B1 NbC(110) (9.4 Å thick) was studied in PBEsol, where its mean nearest-neighbor separation equals 2.158 angstrom, its film thickness (nucleus to nucleus) equals 7.863 angstrom and its minimum distance between any two atoms equals 2.080 angstrom.
Al3PAs2(100) (I-4m2) (7.9 Å thick) was studied in r²SCAN, where its ionization potential (IP) equals 5.74 eV.
SnSiO4(010) (Cmmm) (13.0 Å thick) was studied in RPBE (remark: doubtful: it includes the strain energy of another functional's geometry), where its surface formation energy equals 0.84 J/m^2.
Within optB88-vdW, Sc3InN4(11-20) (R-3m) (6.5 Å thick) is found to have an E_vac − E_CBM of 3.36 eV.
Within PBE, Al2AsSb (R3m) is found to have an incompressibility of 57 GPa.
Within LDA, FeB-type HfSi(100) (3.4 Å thick) (remark: doubtful: it includes the strain energy of another functional's geometry) is found to have a surface formation energy of 2.82 J/m^2.
Within r²SCAN, a nickel substitutional on cobalt (site 8 of 8) in Co4Cu3 (P3m1) (x_Ni = 12.5%) is found to have a D(E) averaged from about 0.4 eV below to about 0.4 eV above E_F of 0.568 states/eV per atom, a spin polarization near the Fermi level of -50.13 %, a total magnetization of the cell of 12.88 Bohr magnetons and a maximum local spin moment of 1.923 Bohr magnetons.
An aluminum substitutional on titanium (site 1 of 2) in HfZrTi2O8 (Cm) (1/6 substitution) was studied in PBEsol, where its total magnetization of the cell equals 1 Bohr magnetons and its maximum local spin moment equals 0.192 Bohr magnetons.
Ga4Al3As7 (R3m) was studied in r²SCAN, where its unit-cell parameter a equals 4.012 angstrom and its c-axis lattice parameter equals 68.75 angstrom.
Within r²SCAN, K2BiNbO6 (Fm-3m) is found to have an electron band mass of 0.25 m₀.
A film, in (110) orientation, of HgS (~10 Å thick, outermost S replaced by Se) was studied in HSE06@PBE, where its ionization potential (IP) equals 5.77 eV.
Within PBE, CuTiGe(100) (Cmcm) (7.5 Å thick) is found to have a vacuum work function of 4.07 eV.
Ba2ZrTiO6 (Fm-3m) was studied in PBEsol, where its average ε_∞ equals 5.703, its long-wavelength refractive index n_∞ averaged over polarisation directions equals 2.388 and its refractive index difference n_e − n_o equals 0.000.
Within HSE06, CsRbPdBr3Cl3 (C2) (remark: doubtful: it includes the strain energy of another functional's geometry) is found to have a mixing energy relative to CsRbPdCl6 and CsRbPdBr6 in the F-43m structure of 3.044 meV/atom.
Within PBEsol, B1 ZrN(001) (11.5 Å thick) (remark: doubtful: it includes the strain energy of another functional's geometry) is found to have a surface formation energy of 1.65 J/m^2.
Within PBEsol, In2GaB2AlAs6 (Cm) is found to have a volume per atom of 20.9 Å³/atom.
Fe2PtPd (Pmmm) was studied in PBE (remark: doubtful: it includes the strain energy of another functional's geometry), where its E_f equals -0.13 eV/atom.
A neutral C interstitial in SnSi5C6 (P3m1) (36-atom cell) was studied in PBE+D3, where its total magnetization of the cell equals 2 Bohr magnetons and its maximum local spin moment equals 0.750 Bohr magnetons.
The (110) surface of zinc-blende HgSe (F-43m) (10.9 Å film) was studied in rSCAN (remark: doubtful: it includes the strain energy of another functional's geometry), where its surface formation energy equals 0.20 J/m^2.
NiAs-type VP(10-10) (5.3 Å thick) was studied in PBE, where its vacuum work function equals 4.86 eV.
TaNbC2 (C2/m) was studied in PET-OMAD-S (machine-learned potential), where its E_f equals -0.66 eV/atom.
TiCrC2(11-20) (R-3m) (8.8 Å thick) was studied in PBE (remark: doubtful: it includes the strain energy of another functional's geometry), where its surface formation energy equals 2.69 J/m^2.
TiO2 (P42/nmc) was studied in HSE06, where its computed VBM–CBM gap equals 3.90 eV. In the lab, TiO2 (phase not stated) shows a band gap of 3.2 eV (pure).
Within r²SCAN, a tungsten substitutional on titanium in B2 TiRu (1/16 substitution) is found to have a unit-cell parameter a of 3.071 angstrom, a mean distance between the dopant and its 8 nearest neighbours of 2.652 angstrom and a volumetric strain based on volume per atom of 0.086 %.
Within PBEsol, Pb2SSe(11-20) (P3m1) (6.3 Å thick) is found to have a surface formation energy of 0.50 J/m^2.
Within HSE03, Si3Ge2Sn(11-20) (P3m1) (H-terminated 6.0 Å slab) is found to have a computed VBM–CBM gap of 1.93 eV.
Fe3Co2Ni (P4/mmm) was studied in PBE, where its volume per atom equals 11.5 Å³/atom.
Within PBE, a mercury substitutional on copper in Cu2AlGaO4 (P-3m1) (1/8 substitution) is found to have a total magnetization of the cell of 0.938 Bohr magnetons and a maximum local spin moment of 0.137 Bohr magnetons.
Within PBE, the (001) surface of BaSi (Cmcm) (6.1 Å film) (remark: doubtful: it includes the strain energy of another functional's geometry) is found to have a surface formation energy of 0.56 J/m^2.
Within AM05, a neutral vacancy on the oxygen sublattice (site 1 of 2) in LaYO3 (R32) (40-atom host supercell) is found to have a computed largest eigenvalue gap in the neighborhood of the Fermi level of 2.953 eV and a computed HOMO-LUMO gap of 0.784 eV.
A neutral S vacancy (next to 1 Be) in Cd2Be2S3Te (P3m1) (32-atom cell) was studied in RPBE, where its computed HOMO-LUMO gap equals 0.000 eV.
MgCdTe2(11-20) (P3m1) (4.6 Å thick) was studied in PBEsol, where its mean nearest-neighbor separation equals 2.736 angstrom, its film thickness (nucleus to nucleus) equals 2.803 angstrom and its minimum distance between any two atoms equals 2.727 angstrom.